Computed values

intermetallic Pu$_{2}$Rh$_{2}$In in #127, (100)-oriented surface, 11.1 Å film by DFT (PBEsol) => mean nearest-neighbour (NN) spacing 2.739 Å, slab thickness d between the centres of the outermost atoms 9.734 Å, separation of the closest pair of atoms 2.713 Å
potassium tantalum niobium oxide K$_{4}$Ta$_{3}$NbO$_{12}$ in #229, Zr substituting for Ta (ZrTa), 1 in 6 by DFT (r2SCAN) => a 8.045 Å, average distance from the impurity site to the 6 nearest atoms 2.084 Å, relative variation of the volume per atom 2.324 %
Cs2MoOF5, (100) film, about 10 Å thick ({110} on the underlying cubic axes) by DFT (r2SCAN) => computed band-gap energy 1.39 eV
iron oxide Fe$_{5}$O$_{8}$ in #12, (100)-oriented surface, 14.3 Å film by HSE12s (remark: doubtful: the run may have ended in a false, metastable or unconverged electronic or spin state) => total magnetic moment per atom 1.28 μB/atom